DFT results

*CH2 + *O → *CH + *OH on Ir(111) / RPBE//rev-vdW-DF2 (remark: not checked against measurements) / reaction energy at infinite separation of the adsorbed species: -0.47 eV